Calculated properties

formula  symmetry  case  theory  remark  result
glassy In2O3  -  random O atom, defect-free  LAK with a full core hole on r²SCAN geometries  such values missed their lab check; a learned potential made the glass  56-site mean of the normalised first moment M_1/M_0 of the O K-edge XAS (528–548 eV integration window, 1 eV broadening, calibrated against the measured ZnO peak) 538.22 eV; normalized first moment of the O K-edge XAS over 528–548 eV (1 eV broadening, energy axis aligned to the experimental ZnO peak, lowest of 56 sites) 537.61 eV; centre of gravity of the oxygen K-edge X-ray absorption from 528 to 548 eV, with 1 eV broadening and the energy scale set by the measured ZnO peak, largest of 56 site values 538.63 eV; O K-edge NEXAFS centroid variability between sites (1 SD, n = 56) 0.24 eV; O K-edge XAS centroid (528–548 eV, 1 eV broadening, calibrated to the measured ZnO peak, averaged over the 19 O sites bonded to 3 In) 538.22 eV; O K-edge XAS centroid (528–548 eV, 1 eV broadening, calibrated to the measured ZnO peak, averaged over the 37 O sites bonded to 4 In) 538.21 eV
α-cristobalite SiO2(101) with 4.9 single silanols per nm²  -  C atom (in C5H14OSbSeSi; bonded to 3 H and Si; one of 3 alike) of the adsorbed product of the step O-Sb(OEt)2* + Se(SiMe3)2 → O-Sb(OEt)(Se(SiMe3))* + SiMe3(OEt) (earlier: Sb(OEt)3 binds at O-H and loses OEt as EtOH), coverage 0.61 per nm²  r²SCAN+rVV10  the product may have lower forms  d_C-H 1.09 Å; d_C-Si 1.87 Å; vertical offset Δz from the highest non-H atom of the pre-adsorption surface 4.2 Å
monoclinic HfO2  P21/c  Lu on Hf's site next to Si on Hf's site, charge 0, spin 1/2, about C1 symmetry, nucleus: Hf with 7 O at 2.02 to 2.27 Å, 2.12 Å from the atom with the most spin  PBEsol on HSE06 geometries  a lower, rearranged state exists; the isotropic part lacks core polarization  isotropic component of the ¹⁷⁷Hf hyperfine tensor -15.1 MHz; ¹⁷⁷Hf anisotropic hyperfine parameter b (A∥ = a + 2b) 0.63 MHz
the aqueous cleavage of the Si-O bond of Si(OH)3-OB(OH)3⁻ (a cluster model of borosilicate glass) by HF with H3PO4  -  3 further explicit waters, etchant at 1 mol/L, its parts already together, associative path  ωB97M-V/C-PCM//B3LYP-D4  this method missed its lab check  ΔG‡(25 °C, largest rise from reactants or any earlier minimum) 57.8 kJ/mol; log10 of the Eyring rate constant per bond (s⁻¹) at 25 °C and 1 M preassociated etchant 2.7
gallium vacancy near the heterointerface of pseudomorphic Al0.25Ga0.75N grown on GaN(0001)  -  6.1 Å into the Al0.25Ga0.75N from interface 2, the N face, (000-1), of GaN against Al0.25Ga0.75N, at a site bonded to 4 N  HSE06 hybrid DFT  one site in one model; this method missed its lab check  trap energy E_T − E_v in GaN band-edge reference, vertical transition 0 → -1 1.91 eV; relaxation energy after the vertical transition from charge 0 to -1 0.59 eV; trap energy E_T − E_v in GaN band-edge reference, vertical transition -1 → 0 0.78 eV; relaxation energy after the vertical transition from charge -1 to 0 0.54 eV; ΔQ between the relaxed geometries of charge states 0 and -1 2.0 amu^½ Å
slab of Si0.5Ge0.5(100)-(2×1) with each dimer atom capped by a single H and HF subsequently added at an areal density of 4.9 nm⁻²  -  recoil ejection of GeH2SiF3 from the surface, kick along the outward normal to the group GeH2SiF3 as a whole, which has 1 Ge-Si bond to the surface and whose Ge lies 1.66 Å below the highest atom, 1.22 nm² cell at 0 K  r²SCAN molecular dynamics  not checked against measurements  outward E_kin of GeH2SiF3 after escape (estimate for 4.755 eV recoil) 0.07 eV; outward E_kin of GeH2SiF3 after escape (estimate for 5.017 eV recoil) 0.41 eV; outward E_kin of GeH2SiF3 after escape (estimate for 5.293 eV recoil) 0.76 eV
CH3CH2I(ads) → C2H5(ads) + I(ads) on MeCp-covered Ir(111) (1.9 MeCp/nm²)  -  1.61 nm² cell  harmonic transition-state theory on optB88-vdW//rev-vdW-DF2  the same calculation in rev-vdW-DF2 missed its lab check on clean surfaces' barriers; any barrier to entering the layer is left out; further bonds break past the saddle  common logarithm of the reaction probability per surface collision from the gas phase at 300 °C, layer blocking not included 0.0
hexagonal La2O3(0001) hydroxylated to 10.0 OH groups/nm²  -  surface O atom (bonded to 2 La, and to Zr of the adsorbate; 0.1 Å below the adsorbate-free surface's top heavy atom) beside the adsorbed product of the step O-H* + O-Zr(C5H5)(NMe2)2* → (O)2Zr(C5H5)(NMe2)* + HNMe2 (earlier: ZrCp(NMe2)3 binds at O-H and loses NMe2 as HNMe2), coverage 0.83 per nm²  HSE06 ΔSCF on r²SCAN+rVV10 geometries  its lab check passed, but had no case like this; one of several forms of this termination; the surface is metastable, as it has a lower form; the product may have lower forms; a little less sure, as it converged slowly  O 1s binding energy (referenced to the vacuum level of the adsorbate-free surface, calibrated to one measured line) 532.37 eV
surface reaction Si3H8_ad → SiH3SiH2SiH2_ad + H_ad on Si-terminated WSi2(112) (tetragonal phase) in the presence of 8.0 coadsorbed Cl per nm²  -  1.24 nm² cell  harmonic transition-state theory on rev-vdW-DF2  this method missed its lab check on clean surfaces' barriers; the layer has a lower arrangement that the search missed; the surface itself rearranges; counts from the reactant's rearranged layer; the top may be too high, as its layer is in a higher form than the reactant's; may include a further rebuilding of the surface; any barrier to entering the layer is left out  common logarithm of the reaction probability per surface collision from the gas phase at 300 °C, layer blocking not included -8.1
amorphous In-Ga oxide (In:Ga = 1:5)  -  O atom (neighbours Ga at 1.82 Å (which has 5 O), Ga at 2.07 Å (6 O), In at 2.08 Å (5 O)), defect-free, quenched sample 1, 1 eV broadening, energy scale calibrated to ZnO's measured peak  r²SCAN with a full core hole  such values missed their lab check; a learned potential made the glass  O K-edge XANES onset energy at σ = 0.25 Mb 531.80 eV; O K-edge absorption centroid position in the 528–548 eV window 538.45 eV; location of the 1st of 2 maxima in the O K-edge absorption cross-section 533.5 eV; O K-edge photoabsorption peak location (no. 2 of 2) 537.6 eV
polar orthorhombic (Pca21) ZrO2 with Ba on 6.25% of the cation sites and compensating vacancies on 3.12% of the O sites  -  clamped to the polar phase's (001) plane at -2% biaxial strain, in its own lowest orientation, one quasi-random Zr30Ba2O62 cell  r²SCAN+rVV10  not checked against measurements  energy relative to the polar orthorhombic Pca2_1 film -21.9 meV per formula unit
alpha-Al2O3  -  yttrium–vacancy defect pair (Y_Al–V_O), net spin 0 μB at charge 0 and 1 μB at charge -1  HSE06 hybrid DFT  such energies were too low in their lab check  vertical photoionization energy for electron emission from charge state -1 2.45 eV; vertical emission energy for recombination of a valence band hole with the defect in charge state -1 5.67 eV
TaC  Fm-3m  vacancy-assisted cadmium migration, on Ta's site, paired with a vacancy of Ta  optB86b-vdW on r²SCAN geometries  the same calculation in r2SCAN missed its lab check; an upper bound  Q at fixed vacancy concentration 5.26 eV
β-Ga2O3  C2/m  beryllium–calcium defect pair (Be_Ga–Ca_Ga), in its lowest form at each charge  HSE06 hybrid DFT  not checked against measurements  hydrostatic strain-induced shift in formation energy for charge state q = 0 at ΔV/V = -1.5% 122 meV; hydrostatic strain-induced shift in formation energy for charge state q = 0 at ΔV/V = +1.5% -134 meV; strain-induced shift in formation energy under -2% in-plane biaxial strain on (001), charge state q = 0 312 meV; strain-induced shift in formation energy under +2% in-plane biaxial strain on (001), charge state q = 0 -390 meV; ΔE_f (q = 0) at -1% strain under uniaxial stress along [100] 74 meV; ΔE_f (q = 0) at +1% strain under uniaxial stress along [100] -81 meV
(001)-oriented polar orthorhombic Hf0.5Zr0.5O2 (space group Pca2_1) between short-circuited oxygen-terminated IrO2(100) electrodes  -  8 cation planes thick, ordered alloy, rutile IrO2 strained to fit the film, abrupt single-domain model, polarization counted from cubic fluorite, with 1/2 O added for each outermost cation at its top interface, polarized toward the top interface, planes counted from the interface that the polarization points away from  r²SCAN+rVV10  not checked against measurements; an electrode reconstructed  g(E_F) for cation layer 1 0.059 per eV per cation; g(E_F) for cation layer 2 0.0044 per eV per cation; g(E_F) for cation layer 3 0.00057 per eV per cation; g(E_F) for cation layer 4 5.8e-05 per eV per cation; g(E_F) for cation layer 5 9.8e-05 per eV per cation; g(E_F) for cation layer 6 0.00086 per eV per cation
ZnF2 surface with (101) orientation  -  reaction Zn(CH3)* + F* → Zn vacancy + ZnF(CH3)(g) at a top Zn atom (originally bonded to 5 F), 1.32 nm² cell  ωB97M-V//r²SCAN+rVV10  not checked against measurements  energy to desorb the etch product 2.16 eV
a 2-atom Sn cluster on Ru(0001), with a full layer of H in fcc hollows  -  lowest form found, unreacted with the surface  r²SCAN+rVV10  this method missed its lab check  binding energy per atom relative to free atoms (positive = bound) 3.64 eV
the aqueous cleavage of the Si-Ge bond of SiH2(GeH3)-GeH3 (a cluster model of SiGe) by HF2⁻  -  no further explicit waters, etchant at 1 mol/L, associative path  ωB97M-V/SMD//B3LYP-D4  this method missed its lab check; the change with temperature is unreliable; with so few waters the barrier may be far off; ωB97M-V's barriers for Ge and SiGe are far above those from measured etch rates  ΔG‡(80 °C, largest rise from reactants or any earlier minimum) 68.1 kJ/mol; log10 of the pseudo-first-order Eyring rate constant per bond in s⁻¹ at 80 °C and 1 mol/L etchant 2.8
subsurface interstitial O under the stepped Rh(211) surface  -  the most weakly bound atom of an adsorbed layer of 5.6 O atoms/nm² (4 per cell), with the others left on the surface, most stable site up to 2.15 Å deep  RPBE on rescaled rev-vdW-DF2 geometries  the same calculation in rev-vdW-DF2 missed its lab check on pure metals  energy relative to adsorbed O 1.97 eV
a-In–Ga–Zn–O with cation ratio In:Ga:Zn = 4:2:3  -  In atom (with a share of the trapped electrons; neighbours O at 2.21, 2.25, 2.25 and 2.35 Å; nearest metal In at 2.86 Å; 1.75 Å from the defect) at an O vacancy (charge 0; the missing O was bonded to 2 In and 1 Zn; nearest metals In at 1.8 Å, Zn at 2.0 Å, In at 2.1 Å, In at 3.5 Å and Ga at 3.5 Å)  LAK ΔSCF on r²SCAN geometries  not checked against measurements; a learned potential made the glass  In 3d core-level binding energy shift relative to the In average in the defect-free film -0.16 eV
bare Ta(110)  -  ordered monolayer of the phosphonic acid C6H2F5O3P (R-PO(OH)2 → RPO3H* + ½ H2, R = pentafluorophenyl), 3.72 molecules per nm², 2 per cell  BEEF-vdW on rev-vdW-DF2 geometries  this kind of calculation missed its lab check; such changes were mostly too negative  ΔWF upon coating -0.88 eV
wurtzite GaN  P63mc  Sc on Ga's site next to interstitial N, charge +1, Cs symmetry, local vibrational mode: the highest of 2, mainly a stretch of N-N  HSE06 at r²SCAN's lattice  -  harmonic vibrational wavenumber 1614 1/cm
a-Al2O3/a-InGaZn4O7 stack  -  added F atom (bonded to 2 Al at 1.75 to 1.96 Å with an angle of 100°; 1.8 Å into the amorphous Al2O3 from the interface) at an O vacancy with added 2 F (charge 0; 0.9 Å into the amorphous Al2O3 from the interface) in a stack  PBEsol ΔSCF on HSE06 geometries  atoms' shifts narrowly missed their lab check; one small model of the interface  core-level F 1s binding energy (on a scale that puts the mean O 1s line of the amorphous Al2O3 at 531 eV, calibrated to one measured line of each element) 685.77 eV
single Au adatom at a densely packed step edge of Ag(100)  -  -  transition-state theory on PBEsol with r²SCAN+rVV10's prefactor  the same calculation in r2SCAN+rVV10 missed its lab check on barriers  terrace hopping rate per path at 25 °C 15 s⁻¹; terrace hopping rate per path at 100 °C 2600 s⁻¹; terrace hopping rate per path at 250 °C 910000 s⁻¹; terrace hopping rate per path at 400 °C 2.4e+07 s⁻¹
a-In–Ga–Zn–O with cation ratio In:Ga:Zn = 2:3:1  -  Zn atom (bonded to 5 O; to 4 O without the defect; 3.53 Å from the defect) at interstitial H (charge +1; as a hydroxyl; nearest metals Ga at 2.4 Å, Ga at 2.5 Å, Ga at 2.6 Å, In at 2.8 Å and Zn at 2.8 Å)  r2SCAN meta-GGA  such values missed their lab check; a learned potential made the glass  ⁶⁷Zn NQCC (C_Q) 10.6 MHz; η_Q 0.13
interstitial H near the interface of HfSiO4 on Si(001)  -  0.2 Å into the amorphous HfSiO4 from interface 2, the lower (001) face of Si against HfSiO4, bonded to 2 Si at charge +1, bonded to 1 Si at charge -1  HSE06 hybrid DFT  one site in one model; this method missed its lab check  defect level (+1/0) above E_V of silicon 0.47 eV; trap level depth E_c − E_t for the +1/0 transition, relative to E_c of silicon 0.65 eV; trap energy E_T − E_V for the +1/0 transition, with respect to the a-HfSiO4 valence band 3.81 eV; thermodynamic transition level (+1/0), energy below the conduction band minimum of amorphous HfSiO4 2.09 eV; defect level (0/-1) above E_V of silicon 0.71 eV; trap level depth E_c − E_t for the 0/-1 transition, relative to E_c of silicon 0.42 eV
a-In–Ga–Zn–O with cation ratio In:Ga:Zn = 1:3:6  -  O atom (bonded to 1 Ga and 3 Zn; 3.20 Å from the defect) at an O vacancy (charge +2; the missing O was bonded to 1 Ga and 3 Zn; nearest metals Zn at 2.3 Å, Zn at 2.5 Å, Zn at 2.6 Å, Ga at 2.8 Å and Zn at 3.2 Å)  r2SCAN meta-GGA  such values missed their lab check; a learned potential made the glass; includes a lasting rearrangement of the glass  ¹⁷O QCC (C_Q) -1.97 MHz; η_Q 0.51
reaction SiCl* → Cl* + Si* on Si-terminated NiSi2(111) precovered with 15.6 Si per nm²  -  1.15 nm² cell  r²SCAN+rVV10//rev-vdW-DF2  the same calculation in rev-vdW-DF2 missed its lab check on clean surfaces' barriers; the barrier may be too high, as the path starts above the reactants' lowest state  E_TS(covered) − E_TS(clean), both relative to the gas phase 1.03 eV
ZrSiO4  I41/amd  Bi on Si's site  HSE06 hybrid DFT  this method missed its lab check  maximum stable charge state 1 e; minimum stable charge state -1 e
gaseous CoCp(CO)(py)  -  name: carbonyl(cyclopentadienyl)(pyridine)cobalt  binary-encounter-Bethe (BEB) theory on Hartree-Fock orbitals with an ωB97M-V threshold  not checked against measurements; a ground state's spin is unsure  k_iz (Maxwellian, T_e = 2 eV) 1.9e-15 m³/s; k_iz (Maxwellian, T_e = 3 eV) 9.2e-15 m³/s; k_iz (Maxwellian, T_e = 5 eV) 4.3e-14 m³/s; k_iz (Maxwellian, T_e = 10 eV) 1.9e-13 m³/s
rutile-type TiO2 with 4 substitutional P and 1 vacancy, both on the Ti sublattice, per 12 formula units  -  lowest arrangement found, stress-free, space group C2, the ideal rutile cell's axes a ≤ b  PBEsol on r²SCAN+rVV10 geometries  not checked against measurements; the rutile cell is partly reconstructed  mean Born dynamical charge of phosphorus in the a direction 4.74 e; mean Born effective charge Z*_bb of P 4.88 e; Born effective charge along c averaged over all P ions 4.66 e; mean Born dynamical charge of titanium in the a direction 5.60 e; mean Born effective charge Z*_bb of Ti 5.96 e; Born effective charge along c averaged over all Ti ions 5.57 e
reaction SiBr2Cl2* → SiBr2Cl* + Cl* on Si-terminated ZrSi2(021) (axes c < a < b)  -  -  harmonic transition-state theory on RPBE//rev-vdW-DF2  DFT didn't follow the whole path; the reactant is unbound in this method, so this means little  log10 of the forward rate coefficient in s⁻¹ at 200 °C 6.8; log10 of the forward rate coefficient in s⁻¹ at 300 °C 7.8; log10 of the forward rate coefficient in s⁻¹ at 400 °C 8.5